Simulation summary

| Compound | Space group | System | Functional | Remark | Result |
|---|---|---|---|---|---|
| the transition state of the gas-phase addition MoO2Cl2 + GeH4 → Mo(GeH3O)(OH)Cl2 | - | singlet path | ωB97X-D3(BJ) | - | magnitude of the imaginary vibrational frequency 896 cm-1; length of the additional Mo-Ge bond between the two reactants 3.48 Å; MBO of the extra Mo–Ge bond between the two reactants 0.29; length of the additional Mo-H bond between the two reactants 2.34 Å; MBO of the extra Mo–H bond between the two reactants 0.12; total Hirshfeld charge of the reactant 1 fragment -0.11 e |
| gas-phase dissociative ionization e⁻ + SbMe2Ph → SbMePh⁺ + CH3 + 2 e⁻ | - | - | PBE0-D3(BJ)//ωB97X-D3(BJ) | not checked against measurements | thermodynamic threshold (T = 0 K) 9.43 eV |
| wurtzite GaN | P63mc | P on N's site next to interstitial Ga, charge +3, Cs symmetry | HSE06 at r2SCAN's lattice | - | interatomic distance d_P–Ga from the defect P, averaged over 4 adjacent Ga atoms 2.265 Å |
| orthorhombic PtSi | Pnma | MnP-type structure, axes b < a < c, in shear on (010) along [001], other stresses relaxed | r²SCAN | in r2SCAN the structure is unstable, or nearly so, even before it's strained | strain perpendicular to the slip plane at a shear strain of 1.4% 0.0 %; strain perpendicular to the slip plane at a shear strain of 3.5% 0.2 %; strain perpendicular to the slip plane at a shear strain of 7% 0.9 %; strain perpendicular to the slip plane at a shear strain of 10.5% 2.1 %; strain perpendicular to the slip plane at a shear strain of 14% 3.9 %; strain perpendicular to the slip plane at a shear strain of 17.5% 6.0 % |
| a single Al adatom on Cu(111) under 1.5% of biaxial compression | - | - | transition-state theory on r2SCAN+rVV10 | not checked against measurements; only a scale, as the barrier is under 3 kT | site-to-site jump frequency per path along the easiest direction at 25 °C 4.1e+11 s⁻¹; site-to-site jump frequency per path along the easiest direction at 100 °C 5.9e+11 s⁻¹; site-to-site jump frequency per path along the easiest direction at 250 °C 9e+11 s⁻¹; site-to-site jump frequency per path along the easiest direction at 400 °C 1.1e+12 s⁻¹ |
| aqueous conversion of [Ga(C6H19N4)(OH)(H2O)2]³⁺ (octahedral, singlet, ligand bound by 3 amine N, protonated at amine N) to [Ga(C6H19N4)(OH)(H2O)]³⁺ (trigonal bipyramidal, singlet, ligand bound by 3 amine N, protonated at amine N) | - | balanced by liquid water; ligand, in any protonation state: triethylenetetramine | r2SCAN-D4/SMD//B3LYP-D4 with no outer waters | not checked against measurements | standard Gibbs energy change at 25 °C 17.3 kJ/mol |
| bare rutile SnO2(110) | - | ordered monolayer of the amine C8H19N (R-NH2 → RNH2*, R = octyl) | r2SCAN+rVV10 on rev-vdW-DF2 geometries | not checked against measurements; sensitive to the slab's thickness; a small difference, which magnifies errors | differential reaction energy per molecule from 2.33 to 3.11 molecules/nm² (negative = favorable) -1.9 eV |
| the reaction CoCp(CO)2* → Co(CO)2* + (Cp)* on Co/Si-terminated CoSi(100) precovered with 1.9 (Cp) per nm² | - | 1.56 nm² cell | rev-vdW-DF2 | this method missed its lab check on clean surfaces' barriers; an adsorbed state may be short-lived; the barrier may be far too high, as the path may not begin at the reactant's lowest pose | activation energy (E$_{a}$) relative to the adsorbed reactant state 0.72 eV |
| loss of one H atom from adsorbed H$_{2}$O to the Ir(100) surface, leaving OH* and H* | - | - | optB88-vdW//rev-vdW-DF2 | the same calculation in rev-vdW-DF2 missed its lab check | activation energy (E$_{a}$) relative to the adsorbed reactant state 0.71 eV; transition-state energy relative to the gas-phase reactant 0.15 eV |
| rhombohedral TiBaO$_{3}$ | - | substitutional N impurity at the O site (N$_{\mathrm{O}}$), with the pure elements as reservoirs | HSE06 | an unsure finite-size correction; not checked against measurements | defect formation energy of the +5 charge state for E$_{F}$ at the valence band edge -2.08 eV |
| B diffusion along the Σ9 (221)[1$\bar{1}$0] STGB in bcc W | - | - | PBEsol | the same calculation in r2SCAN missed its lab check | ΔE$_{sub}$ of B relative to the most stable B state there 0.00 eV; interstitial B energy relative to the most stable B site there 0.19 eV |
| bare GaAs(110) | - | F atom (in FN; bonded to N) of reacted NF3 (split into FN (on As and Ga) and 2 × F (on Ga)), coverage 0.74 per nm² | r2SCAN ΔSCF on r2SCAN+rVV10 geometries | not checked against measurements; other products may be lower; less sure, as electrons probably drifted into a level that the hole pulls down | F 1s binding energy minus that of F bonded to N in gaseous NF$_{3}$ -4.79 eV; final-state contribution to the F 1s core-level shift relative to F bonded to N in gas-phase NF$_{3}$ -3.64 eV |
| surface step RhCl(CO)$_{2}$(ads) → RhCl(CO)(ads) + CO(ads) on Al/Rh-terminated RhAl(110) with a preadsorbed Cl coverage of 5.9 nm⁻² | - | 1.01 nm² cell | rev-vdW-DF2 | - | Rh–C distance in the transition state, breaking bond 3.23 Å; magnitude of the imaginary vibrational wavenumber at the saddle point, slab kept rigid 20 cm-1; net Bader charge on the adsorbate in the activated complex -1.08 e; E$_{ZPE}$(TS) − E$_{ZPE}$(IS) 0.01 eV |
| Co segregated to the coincidence interface between Mo(110) and TiN(001) | - | one solute atom per 0.84 nm², matched at 12:10 surface cells, rotated by 26.2°, TiN strained by -1.9% and -4.1% | r²SCAN | this method missed its lab check; an idealized interface, with no sites tried inside the TiN; the fracture surfaces are metastable | Rice-Wang embrittlement energy per solute atom, signed negative for embrittlers and positive for cohesion enhancers, solute ending up on the Mo fracture surface -0.49 eV; change in work of separation per unit area (solute on the Mo fracture surface) -0.09 J m⁻² |
| amorphous In-Ga-Zn-O (In:Ga:Zn = 10:1:1) | - | O atom (bonded to 2 In and 1 Ga; 2.24 Å from the defect) at an O vacancy (charge +2; the missing O was bonded to 3 In; nearest metals In at 1.8 Å, In at 2.4 Å, In at 2.5 Å, In at 3.2 Å and In at 3.3 Å) | r²SCAN | not checked against measurements; a learned potential made the glass; without the cell's charged background, about 0.2 eV higher per unit of positive charge; with the core hole its sign may differ | initial-state contribution to the O 1s binding energy shift from the average over O atoms in the defect-free film 0.51 eV; defect-induced initial-state shift in the O 1s binding energy of the same atom 0.49 eV |
| product complex of the gas-phase protolysis Ni(CH2CHCH2)Cp + CH3CH2OH → Ni(CH2CHCH2)(CH3CH2O) + CpH | - | singlet | ωB97X-D3(BJ) | - | r_H–C (bond formed during the reaction) 1.10 Å; H-C Mayer bond order (bond formed by the reaction) 0.91 |